Computed values

Mn3Pd12Sb [No. 123], neutral manganese antisite on the palladium site (Mn_Pd) (site 5 of 5), 32-atom cell, from the pure elements | r²SCAN+rVV10 (remark: doubtful: it includes the strain energy of another functional's geometry) | E_f -0.35 eV
KAs4O6Br [P6/mmm], neutral K interstitial, 36-atom cell, from the pure elements | MACE-MPA-0+D3(BJ) (machine-learned potential) | E_f -1.42 eV
Hf2ZrTiSe8 [No. 156], neutral vacant selenium site (Va_Se) (site 6 of 8), 36-atom cell, from the pure elements | r²SCAN+D3(BJ) | E_f 4.08 eV
Ti2Mn2Co2GaAl [No. 115], neutral cobalt antisite on the titanium site (Co_Ti) (site 2 of 2), 32-atom cell, from the pure elements | r2SCAN (remark: doubtful) | E_f 0.65 eV
Al4NP3 [Amm2], neutral N vacancy, 32-atom cell, from the pure elements | PET-OMat-S+D3(BJ) (machine-learned potential) | E_f 3.50 eV
Zr2PdNi3Al2 [No. 156], neutral nickel antisite on the aluminum site (Ni_Al) (next to 6 Ni), 32-atom cell, from the pure elements | HSE06 (remark: doubtful: it includes the strain energy of another functional's geometry) | E_f 1.83 eV
ScRhAu2 [No. 123], neutral vacant rhodium site (Va_Rh), 32-atom cell, from the pure elements | r2SCAN | E_f 1.81 eV
SnGe11 [No. 146], neutral vacant germanium site (Va_Ge) (site 4 of 7), 48-atom cell, Sn-rich | PET-MAD-S 1.6 (machine-learned potential) | E_f 2.40 eV
ScTiP [No. 129], neutral interstitial nitrogen (N_i), 48-atom cell, from the pure elements | SCAN+rVV10 (remark: doubtful: it includes the strain energy of another functional's geometry) | E_f -2.10 eV
RuCo2Cu [No. 123], neutral vacant ruthenium site (Va_Ru), 32-atom cell, from the pure elements | r2SCAN | E_f 1.97 eV
TiMo3 [No. 65], neutral titanium antisite on the molybdenum site (Ti_Mo) (next to 6 Mo and 2 Ti), 36-atom cell, Mo-rich | r²SCAN+rVV10 | E_f 0.09 eV
Ga7P6As [No. 146], neutral vacant gallium site (Va_Ga) (site 2 of 3), 28-atom cell, from the pure elements | LDA (remark: doubtful: it includes the strain energy of another functional's geometry) | E_f 4.26 eV
PdNi3Ga3Al [No. 146], neutral palladium antisite on the aluminum site (Pd_Al), 32-atom cell, from the pure elements | MACE-MPA-0 (machine-learned potential) | E_f 1.19 eV
Mo3Cr2N5 [No. 187], neutral interstitial carbon (C_i), 40-atom cell, from the pure elements | r²SCAN+rVV10 | E_f 4.01 eV
Y4Au5In [P4/mmm], neutral Y-on-Au antisite (next to 6 Au and 8 Y), 40-atom cell, from the pure elements | SevenNet-l3i5 (machine-learned potential) | E_f 2.26 eV
CaCu12 [No. 12], neutral vacant copper site (Va_Cu) (site 1 of 3), 26-atom cell, Ca-rich | PET-OMat-S (machine-learned potential) | E_f 0.98 eV